Simulation summary

According to r2SCAN meta-GGA, LaSc2P3 in P-3m1 has an electrons per atom (filled shells, La 5d) of 2.1, an electrons per atom (filled shells, La 4f) of 0.2, a band centre from the Fermi level (filled shells, La 4f) of -1.56 eV, an electrons per atom (filled shells, Sc 3d) of 1.7, an electrons per atom (filled shells, P 3p) of 4.0 and a band centre from the Fermi level (filled shells, P 3p) of -2.17 eV.
According to r2SCAN meta-GGA, LaRhPdGa2 in I-4m2 has an electrons per atom (filled shells, La 5d) of 2.0, a band centre from the Fermi level (filled shells, La 5d) of -2.57 eV, an electrons per atom (filled shells, La 4f) of 0.2, a band centre from the Fermi level (filled shells, La 4f) of -1.88 eV, an electrons per atom (filled shells, Rh 4d) of 8.3 and a band centre from the Fermi level (filled shells, Rh 4d) of -2.54 eV.
At the r2SCAN meta-GGA level, Sn2Ga3AuCa3 in P-62m shows an electrons per atom (filled shells, Sn 5s) of 1.5, a band centre from the Fermi level (filled shells, Sn 5s) of -7.40 eV, an electrons per atom (filled shells, Sn 5p) of 3.5 and a band centre from the Fermi level (filled shells, Sn 5p) of -2.18 eV.
At the r2SCAN meta-GGA level, PtGe2 (platinum digermanide) in Pnnm shows an electrons per atom (filled shells, Pt 5d) of 8.9, a band centre from the Fermi level (filled shells, Pt 5d) of -4.05 eV, an electrons per atom (filled shells, Ge 4s) of 1.5, a band centre from the Fermi level (filled shells, Ge 4s) of -8.43 eV, an electrons per atom (filled shells, Ge 4p) of 2.6 and a band centre from the Fermi level (filled shells, Ge 4p) of -3.60 eV.
At the r2SCAN meta-GGA level, AuSbOS in P2_1 shows an electrons per atom (filled shells, Au 5d) of 9.6, a band centre from the valence band top (filled shells, Au 5d) of -2.72 eV, an electrons per atom (filled shells, Sb 5s) of 1.6, a band centre from the valence band top (filled shells, Sb 5s) of -7.12 eV, an electrons per atom (filled shells, Sb 5p) of 1.7 and a band centre from the valence band top (filled shells, Sb 5p) of -3.59 eV.
According to r2SCAN meta-GGA, ZnCuZr6 in Pm-3 has an electrons per atom (filled shells, Zr 4d) of 3.2, a band centre from the Fermi level (filled shells, Zr 4d) of -1.26 eV, an electrons per atom (filled shells, Cu 3d) of 9.6, a band centre from the Fermi level (filled shells, Cu 3d) of -3.00 eV, an electrons per atom (filled shells, Zn 3d) of 9.9 and a band centre from the Fermi level (filled shells, Zn 3d) of -6.87 eV.
According to r2SCAN+U, cubic perovskite AgNiF3 in Pm-3m has an electrons per atom (filled shells, Ag 4d) of 10, a band centre from the valence band top (filled shells, Ag 4d) of -0.51 eV, an electrons per atom (filled shells, Ni 3d) of 8.1, a band centre from the valence band top (filled shells, Ni 3d) of -1.63 eV, an electrons per atom (filled shells, F 2p) of 5.7 and a band centre from the valence band top (filled shells, F 2p) of -3.29 eV.
At the r2SCAN meta-GGA level, AlMoNb14 in P4/mmm shows an electrons per atom (filled shells, Nb 4d) of 4.2, a band centre from the Fermi level (filled shells, Nb 4d) of -1.77 eV, an electrons per atom (filled shells, Mo 4d) of 5.2, a band centre from the Fermi level (filled shells, Mo 4d) of -2.00 eV, an electrons per atom (filled shells, Al 3p) of 2.2 and a band centre from the Fermi level (filled shells, Al 3p) of -2.62 eV.
According to r2SCAN meta-GGA, BiCuPd2 in P4/mmm has an electrons per atom (filled shells, Bi 6p) of 3.0 and a band centre from the Fermi level (filled shells, Bi 6p) of -3.91 eV.
At the r2SCAN meta-GGA level, PrP3O9·3H2O in P-6 shows an electrons per atom (filled shells, O 2p) of 5.0 and a band centre from the valence band top (filled shells, O 2p) of -2.88 eV.
According to r2SCAN meta-GGA, La2PbCaO6 in R3 has an electrons per atom (filled shells, La 4f) of 0.2, a band centre from the valence band top (filled shells, La 4f) of -1.05 eV, an electrons per atom (filled shells, O 2p) of 4.9 and a band centre from the valence band top (filled shells, O 2p) of -1.28 eV.
At the r2SCAN meta-GGA level, Al4AgIrY2 in Amm2 shows an electrons per atom (filled shells, Al 3p) of 2.3 and a band centre from the Fermi level (filled shells, Al 3p) of -2.90 eV.
At the r2SCAN+U level, Mn3BaRb4F12 in Im-3m shows an electrons per atom (filled shells, F 2p) of 5.8 and a band centre from the valence band top (filled shells, F 2p) of -4.15 eV.
At the r2SCAN meta-GGA level, Rh4HfMgSc2 in R-3m shows an electrons per atom (filled shells, Sc 3d) of 1.8, a band centre from the Fermi level (filled shells, Sc 3d) of -2.78 eV, an electrons per atom (filled shells, Hf 5d) of 2.8, a band centre from the Fermi level (filled shells, Hf 5d) of -3.29 eV, an electrons per atom (filled shells, Rh 4d) of 8.5 and a band centre from the Fermi level (filled shells, Rh 4d) of -3.00 eV.
At the r2SCAN meta-GGA level, Y8GeSi3Se4 in R-3m shows an electrons per atom (filled shells, Y 4d) of 2.0, a band centre from the Fermi level (filled shells, Y 4d) of -2.51 eV, an electrons per atom (filled shells, Ge 4s) of 1.4, a band centre from the Fermi level (filled shells, Ge 4s) of -7.82 eV, an electrons per atom (filled shells, Ge 4p) of 3.3 and a band centre from the Fermi level (filled shells, Ge 4p) of -1.31 eV.
At the r2SCAN meta-GGA level, Ce4N2S3 in C2/m shows an electrons per atom (filled shells, S 3p) of 4.7 and a band centre from the Fermi level (filled shells, S 3p) of -3.94 eV.
According to r2SCAN meta-GGA, Mg3PdGa3 in C2/m has an electrons per atom (filled shells, Pd 4d) of 9.4, a band centre from the Fermi level (filled shells, Pd 4d) of -3.70 eV, an electrons per atom (filled shells, Ga 4s) of 1.4, a band centre from the Fermi level (filled shells, Ga 4s) of -6.42 eV, an electrons per atom (filled shells, Ga 4p) of 2.8 and a band centre from the Fermi level (filled shells, Ga 4p) of -3.13 eV.
At the r2SCAN+rVV10 level, Sr4OBr6 in P6_3mc shows an electrons per atom (filled shells, O 2p) of 5.4, a band centre from the valence band top (filled shells, O 2p) of -0.28 eV, an electrons per atom (filled shells, Br 4p) of 5.7 and a band centre from the valence band top (filled shells, Br 4p) of -1.50 eV.
At the r2SCAN meta-GGA level, NpAcPO2 in Cmcm shows an electrons per atom (filled shells, Np 5f) of 3.9, a band centre from the Fermi level (filled shells, Np 5f) of -1.42 eV, an electrons per atom (filled shells, P 3p) of 3.6, a band centre from the Fermi level (filled shells, P 3p) of -2.31 eV, an electrons per atom (filled shells, O 2p) of 4.6 and a band centre from the Fermi level (filled shells, O 2p) of -4.50 eV.
At the r2SCAN meta-GGA level, Zn3Nb4Sc2C3 in C2/c shows an electrons per atom (filled shells, C 2p) of 3.2 and a band centre from the Fermi level (filled shells, C 2p) of -3.91 eV.
At the r2SCAN meta-GGA level, IrRhV2 in P4/mmm shows an electrons per atom (filled shells, V 3d) of 3.8, a band centre from the Fermi level (filled shells, V 3d) of -2.07 eV, an electrons per atom (filled shells, Rh 4d) of 8.2, a band centre from the Fermi level (filled shells, Rh 4d) of -3.27 eV, an electrons per atom (filled shells, Ir 5d) of 7.9 and a band centre from the Fermi level (filled shells, Ir 5d) of -3.52 eV.
According to r2SCAN+rVV10, SnPbGeCl6 in P4_2nm has an electrons per atom (filled shells, Pb 6s) of 2.0, a band centre from the valence band top (filled shells, Pb 6s) of -6.99 eV, an electrons per atom (filled shells, Pb 6p) of 1.2, an electrons per atom (filled shells, Sn 5s) of 1.9, a band centre from the valence band top (filled shells, Sn 5s) of -4.90 eV and an electrons per atom (filled shells, Sn 5p) of 1.3.
At the r2SCAN+rVV10 level, Ba2NiCu in R3m shows an electrons per atom (filled shells, Ba 5p) of 6.0, a band centre from the Fermi level (filled shells, Ba 5p) of -14.10 eV, an electrons per atom (filled shells, Ni 3d) of 9.1, a band centre from the Fermi level (filled shells, Ni 3d) of -1.33 eV, an electrons per atom (filled shells, Cu 3d) of 9.8 and a band centre from the Fermi level (filled shells, Cu 3d) of -3.08 eV.
According to r2SCAN meta-GGA, Ti2V4Al3 in C2/m has an electrons per atom (filled shells, Ti 3d) of 3.0, a band centre from the Fermi level (filled shells, Ti 3d) of -1.60 eV, an electrons per atom (filled shells, V 3d) of 3.9, a band centre from the Fermi level (filled shells, V 3d) of -1.33 eV, an electrons per atom (filled shells, Al 3p) of 2.5 and a band centre from the Fermi level (filled shells, Al 3p) of -2.78 eV.
At the r2SCAN meta-GGA level, InAgMg2 in I4/mmm shows an electrons per atom (filled shells, Ag 4d) of 9.8, a band centre from the Fermi level (filled shells, Ag 4d) of -5.31 eV, an electrons per atom (filled shells, In 5s) of 1.6, a band centre from the Fermi level (filled shells, In 5s) of -5.86 eV, an electrons per atom (filled shells, In 5p) of 3.4 and a band centre from the Fermi level (filled shells, In 5p) of -2.77 eV.
According to r2SCAN meta-GGA, Sn4PdRhSr2 in Amm2 has an electrons per atom (filled shells, Sn 5p) of 2.9 and a band centre from the Fermi level (filled shells, Sn 5p) of -2.76 eV.
According to r2SCAN meta-GGA, CsNH2SO3 (caesium sulfamate) in Pnma has an electrons per atom (filled shells, S 3p) of 1.3, a band centre from the valence band top (filled shells, S 3p) of -5.97 eV, an electrons per atom (filled shells, O 2p) of 4.9 and a band centre from the valence band top (filled shells, O 2p) of -2.37 eV.
At the r2SCAN+U level, geigerite (Mn5(HAsO4)2(AsO4)2·10H2O) shows an electrons per atom (filled shells, As 4p) of 1.2, a band centre from the valence band top (filled shells, As 4p) of -6.15 eV, an electrons per atom (filled shells, O 2p) of 5.1 and a band centre from the valence band top (filled shells, O 2p) of -4.52 eV.
At the r2SCAN meta-GGA level, AgCa3O4 in Pm-3m shows an electrons per atom (filled shells, Ag 4d) of 9.6, a band centre from the Fermi level (filled shells, Ag 4d) of -3.57 eV, an electrons per atom (filled shells, O 2p) of 5.3 and a band centre from the Fermi level (filled shells, O 2p) of -2.32 eV.
According to r2SCAN meta-GGA, Cr2GeC MAX phase in P63/mmc has an electrons per atom (filled shells, Cr 3d) of 5.0, a band centre from the Fermi level (filled shells, Cr 3d) of -2.75 eV, an electrons per atom (filled shells, Ge 4s) of 1.4, a band centre from the Fermi level (filled shells, Ge 4s) of -8.96 eV, an electrons per atom (filled shells, Ge 4p) of 2.8 and a band centre from the Fermi level (filled shells, Ge 4p) of -3.69 eV.
At the r2SCAN meta-GGA level, Na3LuC3O9 in Ama2 shows an electrons per atom (filled shells, Lu 5d) of 1.2, a band centre from the valence band top (filled shells, Lu 5d) of -3.89 eV, an electrons per atom (filled shells, Lu 4f) of 14, a band centre from the valence band top (filled shells, Lu 4f) of -2.35 eV, an electrons per atom (filled shells, C 2p) of 1.4 and a band centre from the valence band top (filled shells, C 2p) of -5.87 eV.
At the r2SCAN meta-GGA level, AlPd4Ti3 in Pmma shows an electrons per atom (filled shells, Ti 3d) of 2.8, a band centre from the Fermi level (filled shells, Ti 3d) of -2.03 eV, an electrons per atom (filled shells, Pd 4d) of 9.2, a band centre from the Fermi level (filled shells, Pd 4d) of -4.01 eV, an electrons per atom (filled shells, Al 3p) of 2.5 and a band centre from the Fermi level (filled shells, Al 3p) of -3.45 eV.